post-reaction complex for the gas-phase ligand metathesis Co(CH2CHCH2)(CO)3 + SiCl4 → CoCl(CO)3 + SiCl3CH2CHCH2, spin singlet | ωB97M-V//ωB97X-D3(BJ) (ωB97X-V for some structures) (remark: not checked against measurements) | enthalpy at 298 K relative to the separated reactants -6.3 kJ/mol